anatase cell of 8 TiO$_{2}$ units with 2 La and 1 Mo occupying Ti positions, most favorable arrangement found, P1 symmetry, no external stress, a ≤ b in the ideal anatase frame
functional: LDA
remark: the same calculation in PBEsol on the r2SCAN+rVV10 structure missed its lab check; the anatase cell is probably only metastable; the anatase cell is partly reconstructed
optical permittivity along a: 5.48
optical permittivity along b: 5.89
optical permittivity along c: 5.16

rock-salt MgO with 2 Be for Mg in 16 formula units, one quasi-random cell, (001) film at -1% biaxial strain, space group P1, pseudocubic axes a ≤ b
functional: LDA
remark: the same calculation in PBEsol on the r2SCAN+rVV10 structure missed its lab check
optical permittivity along a: 3.12
optical permittivity along b: 3.14
optical permittivity along c: 3.15

oxygen-deficient Al-doped rutile TiO$_{2}$ (2 Ti-site Al and 1 O vacancy in 8 f.u.), most stable configuration found, (100)-oriented film, -1% in-plane biaxial strain, P1 symmetry, axes of the ideal rutile cell
functional: PBEsol
remark: the same calculation in PBEsol on the r2SCAN+rVV10 structure missed its lab check
optical permittivity along a: 5.56
optical permittivity along b: 5.46
optical permittivity along c: 6.47

oxygen-deficient Ga-doped rutile TiO$_{2}$ (2 Ti-site Ga and 1 O vacancy in 8 f.u.), coherent epitaxial (101) film on IrO$_{2}$, most stable of the arrangements tested, P1 structure, in the ideal rutile frame
functional: LDA
remark: the same calculation in PBEsol on the r2SCAN+rVV10 structure missed its lab check; for one orientation of the dopants
optical permittivity along a: 6.29
optical permittivity along b: 6.07
optical permittivity along c: 7.04

NaCl-type MgO with 2 Be substituted for Mg per 16 formula units, one quasi-random cell, (001) film clamped to the lattice of VN, space group P1, pseudocubic axes a ≤ b
functional: LDA
remark: the same calculation in PBEsol on the r2SCAN+rVV10 structure missed its lab check
optical permittivity along a: 3.10
optical permittivity along b: 3.13
optical permittivity along c: 3.16

rutile-structured TiO$_{2}$, (101) film at +0.5% biaxial strain, space group P1, the ideal rutile cell's axes
functional: PBEsol on r2SCAN+rVV10 geometries
remark: this method missed its lab check; its symmetry isn't settled
optical permittivity along a: 7.35
optical permittivity along b: 7.36
optical permittivity along c: 8.88

perovskite phase of SrZrO$_{3}$, (111) layer biaxially strained by +2%, P21/c space group, pseudocubic axes a, b, c sorted from shortest to longest
functional: LDA
remark: the same calculation in PBEsol on the r2SCAN+rVV10 structure missed its lab check
optical permittivity along a: 4.68
optical permittivity along b: 4.68
optical permittivity along c: 4.65

a (001) superlattice of rutile TiO2 and SnO2, 7 and 1 cation planes in turn, stress-free, space group Pmna, the ideal rutile cell's axes a ≤ b
functional: LDA
remark: the same calculation in PBEsol on the r2SCAN+rVV10 structure missed its lab check
optical permittivity along a: 6.89
optical permittivity along b: 6.89
optical permittivity along c: 8.05

oxygen-deficient Al-doped rutile TiO$_{2}$ (2 Ti-site Al and 1 O vacancy in 16 f.u.), lowest arrangement found, (101) film at 0% biaxial strain, space group Fmm2, the ideal rutile cell's axes
functional: LDA
remark: the same calculation in PBEsol on the r2SCAN+rVV10 structure missed its lab check; functionals give different space groups; for one orientation of the dopants
optical permittivity along a: 6.27
optical permittivity along b: 6.27
optical permittivity along c: 7.71

rutile TiO2, (001) film strained 25% of the way to the lattice of WO2, space group I-4, the ideal rutile cell's axes a ≤ b
functional: PBEsol on r2SCAN+rVV10 geometries
remark: this method missed its lab check; its symmetry isn't settled
optical permittivity along a: 6.98
optical permittivity along b: 6.98
optical permittivity along c: 8.72

rutile TiO2 with 1 Sn for Ti in 8 formula units, (110) film at -2% biaxial strain, space group C2/m, the ideal rutile cell's axes a ≤ b
functional: PBEsol
remark: the same calculation in PBEsol on the r2SCAN+rVV10 structure missed its lab check
optical permittivity along a: 6.51
optical permittivity along b: 6.51
optical permittivity along c: 7.75

perovskite phase of SrHfO$_{3}$, Pnma phase, (001) film biaxially strained by +1%, pseudocubic setting with a ≤ b
functional: PBEsol on r2SCAN+rVV10 geometries
remark: this method missed its lab check
optical permittivity along a: 4.45
optical permittivity along b: 4.45
optical permittivity along c: 4.41

perovskite phase of GdScO$_{3}$, (001) film at +3% biaxial strain, space group Cc, pseudocubic axes a ≤ b
functional: LDA
remark: the same calculation in PBEsol on the r2SCAN+rVV10 structure missed its lab check
optical permittivity along a: 4.73
optical permittivity along b: 4.73
optical permittivity along c: 4.71

(Nd, Ta) co-doped rutile TiO$_{2}$ with 1 Nd and 1 Ta on Ti sites in 8 formula units, stress-free P1 cell, most stable atomic arrangement found, axes from the ideal rutile unit cell (a ≤ b)
functional: PBEsol
remark: the same calculation in PBEsol on the r2SCAN+rVV10 structure missed its lab check; functionals give different forms of the rutile cell
optical permittivity along a: 5.31
optical permittivity along b: 5.40
optical permittivity along c: 6.49

8-formula-unit anatase TiO$_{2}$ cell containing 1 P_Ti and 1 N_O, most favorable arrangement found, P1 symmetry, no external stress, a ≤ b in the ideal anatase frame
functional: PBEsol
remark: the same calculation in PBEsol on the r2SCAN+rVV10 structure missed its lab check
optical permittivity along a: 6.59
optical permittivity along b: 5.84
optical permittivity along c: 5.82

Ti-site-substituted SrTiO$_{3}$ in the perovskite structure (1 Zr per 4 f.u.), (001) layer biaxially strained by +1%, P1 space group, pseudocubic a axis no longer than b
functional: PBEsol
remark: the same calculation in PBEsol on the r2SCAN+rVV10 structure missed its lab check; for one orientation of the dopants
optical permittivity along a: 5.45
optical permittivity along b: 5.44
optical permittivity along c: 5.49

anatase-type TiO$_{2}$ with Ce occupying 1 of the Ti sites in 16 formula units, stress-free, space group C2, the ideal anatase cell's axes a ≤ b
functional: PBEsol on r2SCAN+rVV10 geometries
remark: this method missed its lab check
optical permittivity along a: 6.80
optical permittivity along b: 6.80
optical permittivity along c: 6.23

Sr-site-substituted SrTiO$_{3}$ in the perovskite structure (3 Ba per 4 f.u.), lowest arrangement found, (001) film at +1% biaxial strain, space group Pmm2, pseudocubic axes a ≤ b
functional: PBEsol
remark: the same calculation in PBEsol on the r2SCAN+rVV10 structure missed its lab check; for one orientation of the dopants
optical permittivity along a: 5.81
optical permittivity along b: 5.81
optical permittivity along c: 6.28

Sr-site-substituted SrTiO$_{3}$ in the perovskite structure (1 Ba per 4 f.u.), (001) film at +3% biaxial strain, space group Pmm2, pseudocubic axes a ≤ b
functional: PBEsol on r2SCAN+rVV10 geometries
remark: this method missed its lab check; for one orientation of the dopants; its symmetry isn't settled
optical permittivity along a: 5.43
optical permittivity along b: 5.43
optical permittivity along c: 5.99

Ruddlesden-Popper phase Ca$_{3}$Ti$_{2}$O$_{7}$, (001) film at 0% biaxial strain, space group Cmc21, the ideal Ruddlesden-Popper cell's axes a ≤ b
functional: PBEsol
remark: the same calculation in PBEsol on the r2SCAN+rVV10 structure missed its lab check
optical permittivity along a: 5.48
optical permittivity along b: 5.48
optical permittivity along c: 5.23

rutile TiO2 with 2 Al for Ti and 1 O vacancy in 8 formula units, lowest arrangement found, (101) film strained 50% of the way to the lattice of SnO2, space group P1, the ideal rutile cell's axes
functional: PBEsol on r2SCAN+rVV10 geometries
remark: this method missed its lab check
optical permittivity along a: 5.34
optical permittivity along b: 5.37
optical permittivity along c: 6.44

perovskite phase of LaScO$_{3}$, (001) film, -1% epitaxial strain, P21/m structure, pseudocubic cell with a ≤ b
functional: PBEsol on r2SCAN+rVV10 geometries
remark: this method missed its lab check
optical permittivity along a: 5.14
optical permittivity along b: 5.00
optical permittivity along c: 5.14

(001) TiO$_{2}$/ZrO$_{2}$ SL (anatase), cation planes per layer: 2 and 2 alternating, stress: 0, space group: P21/m, axes: ideal anatase cell, a ≤ b
functional: PBEsol
remark: the same calculation in PBEsol on the r2SCAN+rVV10 structure missed its lab check
optical permittivity along a: 5.45
optical permittivity along b: 5.25
optical permittivity along c: 5.07

perovskite SrTiO3 with 2 Al for Ti and 1 O vacancy in 4 formula units, lowest arrangement found, stress-free, space group P4/mmm, pseudocubic axes a ≤ b ≤ c
functional: PBEsol on r2SCAN+rVV10 geometries
remark: this method missed its lab check
optical permittivity along a: 4.76
optical permittivity along b: 4.76
optical permittivity along c: 5.02

TiO$_{2}$/SiO$_{2}$ superlattice (rutile phase, (101) stacking), alternating 1 and 3 cation layers, zero stress, space group P21, axes of the ideal rutile cell
functional: PBEsol on r2SCAN+rVV10 geometries
remark: this method missed its lab check
optical permittivity along a: 4.61
optical permittivity along b: 4.66
optical permittivity along c: 4.79

8-formula-unit anatase TiO$_{2}$ cell containing 1 Ca_Ti and 2 F_O, stress-free P$\bar{4}$2m cell, most stable atomic arrangement found, axes from the ideal anatase unit cell (a ≤ b)
functional: PBEsol on r2SCAN+rVV10 geometries
remark: this method missed its lab check
optical permittivity along a: 5.59
optical permittivity along b: 5.59
optical permittivity along c: 5.26

rutile-structured TiO$_{2}$, epitaxial (001) film fully strained on a SnO$_{2}$ substrate, I$\bar{4}$ phase, parent rutile axes a ≤ b
functional: PBEsol
remark: the same calculation in PBEsol on the r2SCAN+rVV10 structure missed its lab check
optical permittivity along a: 6.22
optical permittivity along b: 6.22
optical permittivity along c: 8.21

rutile TiO2 with 2 Al for Ti and 1 O vacancy in 8 formula units, lowest arrangement found, (101) film strained 50% of the way to the lattice of RuO2, space group P1, the ideal rutile cell's axes
functional: PBEsol
remark: the same calculation in PBEsol on the r2SCAN+rVV10 structure missed its lab check
optical permittivity along a: 5.57
optical permittivity along b: 5.51
optical permittivity along c: 6.48

NaCl-type MgO with 1 Ca substituted for Mg per 16 formula units, stress-free, space group Im-3m, pseudocubic axes a ≤ b ≤ c
functional: PBEsol on r2SCAN+rVV10 geometries
remark: this method missed its lab check
optical permittivity along a: 3.24
optical permittivity along b: 3.24
optical permittivity along c: 3.24

(Ta, N) co-substituted perovskite CaTiO$_{3}$ (1 Ta on Ti sites and 1 N on O sites per 8 formula units), most stable configuration found, fully relaxed, P1 symmetry, pseudocubic a ≤ b ≤ c
functional: PBEsol
remark: the same calculation in PBEsol on the r2SCAN+rVV10 structure missed its lab check
optical permittivity along a: 6.14
optical permittivity along b: 6.19
optical permittivity along c: 6.54

perovskite phase of SrTiO$_{3}$, commensurate (001) film on SrVO$_{3}$, space group I4cm, indexed on the pseudocubic cell with a ≤ b
functional: r2SCAN+rVV10
remark: not checked against measurements; from finite fields, so perhaps 2-3% low
optical permittivity along a: 5.53
optical permittivity along b: 5.53
optical permittivity along c: 5.16

TiO$_{2}$/HfO$_{2}$ superlattice (rutile phase, (101) stacking), cation planes per layer: 1/1, stress: zero, SG Pc, axes: ideal rutile
functional: LDA
remark: the same calculation in PBEsol on the r2SCAN+rVV10 structure missed its lab check
optical permittivity along a: 5.66
optical permittivity along b: 5.79
optical permittivity along c: 6.52